Computed values

compound, space group, method, remark, result
β-Al0.25In0.25Ga1.5O3/β-AlxIn1−xGaO3 (x = 0.5) heterojunction on a (001) β-Al0.5In0.5GaO3 substrate, -, a dielectric-dependent hybrid + spin-orbit coupling, this method failed a lab check: barrier for holes, valence-band offset (β-Al0.25In0.25Ga1.5O3 minus β-Al0.5In0.5GaO3) -0.146 eV
InxGa1−xP (x = 0.1875)/In0.375Ga0.625As0.5625P0.4375 heterojunction on a (110) GaAs substrate, -, HSE06 + spin-orbit coupling, -, conduction-band offset (In0.375Ga0.625As0.5625P0.4375 minus In0.1875Ga0.8125P) -0.281 eV; valence-band offset (In0.1875Ga0.8125P minus In0.375Ga0.625As0.5625P0.4375) -0.302 eV; calculated bandgap of In0.1875Ga0.8125P 1.91 eV; calculated bandgap of In0.375Ga0.625As0.5625P0.4375 1.33 eV
"Cu(111) [Fm-3m]/La3TaO7(001) [Cmcm] interface, coincidence cell 2", -, r²SCAN+rVV10, -, minimum interfacial distance 1.98 Å; interface dipole barrier 1.30 eV
NbPt gate on a-HfSiO4, -, r2SCAN, a learned potential made the glass, vacuum work function of the separated metal slab 4.08 eV; unrelaxed work of separation 1.70 J/m2
bilayer with WSeTe on top of MoxW1−xTe2 (x = 0.75), -, r²SCAN+rVV10 with HSE06 band edges, -, conduction-band offset (WSeTe minus Mo0.75W0.25Te2) 0.463 eV
PdCoO2(01-12) [R-3m]/HfO2(11-1) [P21/c] interface, -, r²SCAN+rVV10, -, minimum interfacial distance 1.86 Å; interface dipole barrier 0.0121 eV
VS4(010) [C2/c] with a TiN(100) [Fm-3m] overlayer, -, r²SCAN+rVV10 with HSE06 band edges, this method failed a lab check: a barrier's change between two metals on one substrate, n-type SBH 0.186 eV; p-type SBH 1.37 eV
"Pnnm RuP2(010) on P63/mmc CuAlO2(11-20), fit 3", -, r²SCAN+rVV10 with HSE06 band edges, -, valence-band offset (RuP2 minus CuAlO2) -0.267 eV; conduction-band offset (RuP2 minus CuAlO2) -2.72 eV
SnGe7, #215, r2SCAN, -, magnetic moment per atom 0.00 μB per atom
Al0.6875Ga0.3125As0.6875P0.3125/In0.0625Al0.3125Ga0.625P heterojunction on a (001) In0.3125Al0.6875P substrate, -, HSE06 + spin-orbit coupling, -, conduction-band offset (In0.0625Al0.3125Ga0.625P minus Al0.6875Ga0.3125As0.6875P0.3125) -0.0807 eV; valence-band offset (Al0.6875Ga0.3125As0.6875P0.3125 minus In0.0625Al0.3125Ga0.625P) 0.0451 eV; calculated bandgap of Al0.6875Ga0.3125As0.6875P0.3125 1.99 eV; calculated bandgap of In0.0625Al0.3125Ga0.625P 1.96 eV
CuAlO2(01-12) [R-3m]/BaZnF4(010) [Cmc21] interface, -, r²SCAN+rVV10, -, W_sep 0.951 J/m2; minimum interfacial distance 1.91 Å; interface dipole barrier 1.41 eV
AlInN2(110) [Pmc21] [wurtzite (10-10)]/HfO2(10-1) [P21/c] interface, -, r²SCAN+rVV10, -, W_sep 2.43 J/m2; minimum interfacial distance 1.81 Å; interface dipole barrier -0.500 eV
ZnTe(100) [F-43m]/Cu2ZnSiTe4(001) [I-42m] interface, -, r²SCAN+rVV10, -, W_sep 1.02 J/m2; minimum interfacial distance 2.53 Å; interface dipole barrier 0.669 eV
TiN(100) [Fm-3m]/CdAs2(110) [I4122] interface, -, r²SCAN+rVV10, -, minimum interfacial distance 2.29 Å; interface dipole barrier -0.869 eV
ZnIn2Se4(100) [I-4]/CaHI(001) [P4/nmm], -, r²SCAN+rVV10 with HSE06 band edges, -, valence-band offset (ZnIn2Se4 minus CaHI) -0.165 eV; conduction-band offset (ZnIn2Se4 minus CaHI) -2.26 eV
TiSi2(010) [Cmcm]/ZnO(10-10) [P63mc] interface, -, r²SCAN+rVV10, -, minimum interfacial distance 1.92 Å; interface dipole barrier -0.268 eV